Simulation summary

Sn_N in titanium nitride (Ti2N) in P42/mnm (rich limits set by the pure elements or spontaneous vacancies, ignoring other compounds) was studied in RPBE on r2SCAN geometries (remark: not checked against measurements), where its solution energy (Ti-rich, Sn from bulk Sn) equals 5.15 eV and its solution energy (N-rich, Sn from bulk Sn) equals 8.70 eV. Within r2SCAN+rVV10 on r2SCAN geometries, an extra Ru atom in porous OSG (SiCOH) with CH3:Si = 2:3 (charge 0, mean over cells' lowest sites) (remark: not checked against measurements; the glass is a bond-switching model) is found to have a solution energy (against bulk Ru) of 4.41 eV and a solution energy (against a free Ru atom) of -2.26 eV. Ru_Al in NiAl intermetallic in Pm-3m (rich limits set by the pure elements or spontaneous vacancies, ignoring other compounds) was studied in optB86b-vdW on r2SCAN geometries (remark: not checked against measurements), where its solution energy (Ni-rich, Ru from bulk Ru) equals 0.78 eV and its solution energy (Al-rich, Ru from bulk Ru) equals 1.84 eV. Within r²SCAN, C_i in Mo in Im-3m (most stable site, C next to 6 Mo, C taken from CH4 with release of H2) (remark: this method missed its lab check on heats of solution) is found to have a solution energy (without zero-point energy) of 2.77 eV and a solution energy (with zero-point energy) of 2.22 eV. One Ne atom in hydrogenated amorphous silicon carbonitride (SiCN:H) with 21% H (modelled as Si46N32C26H28) (at one cell's lowest site, centred 2.35 Å from the nearest atom of the undisturbed glass, closest contact Ne to H 2.38 Å) was studied in r2SCAN on r2SCAN+rVV10 geometries (remark: not checked against measurements; the glass is a bond-switching model), where its solution energy (from the free gas, negative if bound) equals -0.01 eV. Within r2SCAN+rVV10 on rescaled r2SCAN geometries, F_i in cobalt silicide (CoSi) in P213 (most stable site, F next to 2 Si and 2 Co, F taken from HF with release of H2) (remark: not checked against measurements) is found to have a solution energy (without zero-point energy) of 5.65 eV and a solution energy (with zero-point energy from r2SCAN) of 5.61 eV. Vacancy-trapped oxygen in Ti in P63/mmc (O next to 5 Ti, including the vacancy's formation, O taken from O2 gas) was studied in RPBE on rescaled r2SCAN geometries (remark: not checked against measurements; a site further from the vacancy may bind it more), where its solution energy (without zero-point energy) equals -3.07 eV and its solution energy (with zero-point energy from r2SCAN) equals -3.04 eV. an interstitial Al atom in a-SiOₓ (x = 1.75) (charge 0, mean over cells' lowest sites) was studied in r²SCAN (remark: not checked against measurements; the glass is a bond-switching model), where its solution energy (against bulk Al) equals 2.05 eV and its solution energy (against a free Al atom) equals -1.54 eV.